Task: estimate the DFT-r2SCAN result for AlF [R-3].
Answer: mass density 2.94 g/cm^3, formation energy with respect to competing phases 70 meV per atom, cohesive energy Ec 4.75 eV/atom and electronic density of states at the Fermi level N(EF) 0.14 per eV per atom

Q: What does DFT-r2SCAN give for Zr2MoMn2Fe [Cmcm]?
A: The E_form is -0.11 eV/atom.

Q: What does DFT-r2SCAN give for TiVNi4Zn2Sb4 [P-42m, No. 111]?
A: The net magnetization is 0.00 Bohr magnetons per atom.

Q: What does r2SCAN+U give for CuMn2InO4 [P-3m1, No. 164]?
A: The E_form is -1.70 eV/atom.

Q: What does r2SCAN+rVV10 give for Mn4CN [P4122, No. 91]?
A: The degree of spin polarisation of a current flowing in the best direction is 8 %.

Task: estimate the r2SCAN+rVV10 result for CuTaWO7 [C2/c, No. 15].
Answer: E_form -2.16 eV/atom

Task: estimate the r2SCAN+U result for DyNiPtO4 [P-1, No. 2] (remark: 4f moments left out; the magnetic order is undecided).
Answer: maximum local magnetic moment 1.24 Bohr magnetons, Js 0.08 T, magnitude of the spin polarization at the Fermi level 41 % and lowest energy among non-FM spin configurations, referenced to FM 1 meV per magnetic atom

Q: What does DFT-r2SCAN give for ordered Zr0.5Ti0.5CrGe [I4mm, No. 107]?
A: The shear modulus is 79 GPa and the Young modulus is 195 GPa.

Task: estimate the DFT-r2SCAN result for Ba2Ag(PO4)2 [C2/m, No. 12].
Answer: net magnetization 0.00 Bohr magnetons per atom

Task: estimate the DFT-r2SCAN result for Ba3HfSe5 [Pnma, No. 62].
Answer: calculated Eg^dir 1.96 eV

Q: What does DFT-r2SCAN give for the (100) surface of Ba2SrWO6 [Fm-3m]?
A: The E_vac − E_VBM is 3.79 eV.

Q: What does DFT-r2SCAN give for a (11-20)-oriented Zr3O surface [P6322, No. 182]?
A: The workfunction is 3.56 eV.